With HSE06, we obtain for LiTlSe₂ in I4̄2d a calculated VBM–CBM gap of 1.7 eV. With r²SCAN, we obtain for GeO2 in C2221 a calculated VBM–CBM gap of 4.3 eV. Measurements on GeO2 (rutile, P42/mnm) find an optical gap of 5.35 eV (direct-allowed transition). With HSE06, we obtain for KAuS in Cmcm a calculated VBM–CBM gap of 3.0 eV. With GW (G₀W₀@r2SCAN), we obtain for Ca₃GaN₃ in P6₃/m a calculated VBM–CBM gap of 1.9 eV. Calculations on Ca₂NiRuSi₂ in P4̄m2 with r²SCAN yield a calculated VBM–CBM gap of 0.0 eV. Calculations on BaCuRuF₇ in Cc with r²SCAN yield a calculated VBM–CBM gap of 0.6 eV. With r2SCAN+rVV10, we obtain for TlHg₂PaCl₆ in Fm3̄m a calculated VBM–CBM gap of 1.4 eV. With HSE06, we obtain for Ca₄MgF₁₀ in I4/m a calculated VBM–CBM gap of 9.1 eV. With HSE06, we obtain for ZnC2H6 in P21/c a calculated VBM–CBM gap of 5.5 eV. Calculations on LaPt₂SnSi in P4/nmm with r²SCAN yield a calculated VBM–CBM gap of 0.0 eV. With HSE06, we obtain for CaB3O4(OH)3·H2O in P21 a calculated VBM–CBM gap of 7.6 eV. Calculations on BaCaZn2Sn2 in P-3m1 with HSE06 yield a calculated VBM–CBM gap of 0.0 eV. Calculations on BaLaNi₂Sb₂ in P3̄m1 with r2SCAN+rVV10 yield a calculated VBM–CBM gap of 0.0 eV. Calculations on Rb₅Ce₂F₁₂ in C2/m with r2SCAN+U yield a calculated VBM–CBM gap of 0.0 eV. Calculations on GaNpCl₄ in R3̄m with HSE06 yield a calculated VBM–CBM gap of 3.4 eV. With r²SCAN, we obtain for MgHfRhGa in F4̄3m a calculated VBM–CBM gap of 0.0 eV.